Ca2PtGa3 (Cm) by r2SCAN → absorption cross section per unit volume of a small sphere in water from 400 to 700 nm 17 μm²/μm³, absorption cross section per unit volume of a small sphere in water from 700 to 1350 nm 5.3 μm²/μm³
tetragonal Fe2CoB2 (P4/mbm) by r2SCAN → unscreened plasma energy of the conduction electrons 4.62 eV, smallest principal Drude plasma energy ħω_p 4.14 eV, percentage of solar radiation absorbed by an opaque slab 42 %, T_lum (film thickness 10 nm) 23 %, average interband ε₂ between 800 and 2500 nm 35
hexagonal La3ZnAlS7 (P63) by r2SCAN → modulus of elasticity in shear 29.0 GPa, Young modulus 74.9 GPa, Poisson's ratio 0.29, crystal density 4.35 g/cm^3, inverse volume compressibility 57.8 GPa, A^U 0.90
trigonal FrCm(SeO4)2 (P-3) by r2SCAN shifted to the HSE06 gap → refractive index n (λ → ∞) 1.64, ε_inf 2.68, refractive index at 589 nm 1.65, long-wavelength birefringence 0.021, birefringence at a wavelength of 589 nm 0.021, Abbe's number 53
Sr2TcO4 (I4/mmm) by r2SCAN → principal EFG component V_zz at the Sr site -4.23 ×10²¹ V/m², asymmetry parameter η of the Sr EFG tensor 0.01, absolute value of the nuclear quadrupole coupling constant of strontium 31.2 MHz, highest Sr NQR frequency 5.19 MHz, principal EFG component V_zz at the Tc site 0.31 ×10²¹ V/m², asymmetry parameter η of the Tc EFG tensor 0.13
orthorhombic Fe3B4 (Immm) by r2SCAN → Fe-3d N(E_F) per eV per Fe atom 0.46, B-2p N(E_F) per eV per B atom 0.088
trigonal ordered Zr0.5Ti0.5Cr2 (P-3m1) by r2SCAN (remark: metallic, and in good metals electrons carry most of the heat) → ratio of bulk modulus to shear modulus 2.26, longitudinal acoustic velocity 5.35 km/s, transverse speed of sound 2.82 km/s, average elastic wave velocity v_m 3.16 km/s, θ_Debye 386 K, minimum lattice thermal conductivity κ_min 1.0 W/(m K)
tetragonal La2MgPt3P4 (P-4m2) by r2SCAN → absolute value of the nuclear quadrupole coupling constant of magnesium 0.637 MHz, highest Mg NQR frequency 0.191 MHz